DFT results

| compound | system | functional | remark | result |
|---|---|---|---|---|
| amorphous InGaZnO4 with 6.9 OH per nm² | reaction O-H* + O-ZnEt* → (O)2Zn* + C2H6 (later ligand exchange; following O-H* + ZnEt2 → O-ZnEt* + C2H6; the grafted Zn is bonded to two O of the surface), 1.16 nm² cell | ωB97M-V//r²SCAN+rVV10 | not checked against measurements; one patch of a glass that a learned potential made | reaction energy to infinitely separated products (best site among those sampled) 1.20 eV |
| aminated m-HfO2(001) with 3.8 bridging NH2/nm² and 3.8 bridging OH/nm² | C atom (bonded to 2 H, C and S) of intact adsorbed EtSH, 0.95 nm⁻² coverage | r²SCAN ΔSCF on r²SCAN+rVV10 geometries | not checked against measurements; the surface is metastable, as it has a lower form | core-level C 1s binding-energy shift (relative to C bonded to 2 H, C and S in gaseous EtSH) -0.87 eV; initial-state part of the C 1s shift (relative to C bonded to 2 H, C and S in gaseous EtSH) 0.46 eV; final-state (screening) part of the C 1s shift (relative to C bonded to 2 H, C and S in gaseous EtSH) -1.33 eV |
| tetragonal (P42/nmc) HfO2 with uncompensated vacancies on 4.69% of the O sites | stress-free, Hf32O61 cell | r²SCAN+rVV10 | this method missed its lab check | energy above the polar orthorhombic phase (Pca2_1) 68.2 meV per formula unit |
| gas-phase reaction MoF5(NHtBu) → MoF5 + NHtBu | - | a collision-limit estimate on PBE0-D3(BJ) | not checked against measurements | upper bound on log10(k∞/s⁻¹) at 200 °C -1.7; upper bound on log10(k∞/s⁻¹) at 300 °C 2.2; upper bound on log10(k∞/s⁻¹) at 400 °C 5.0 |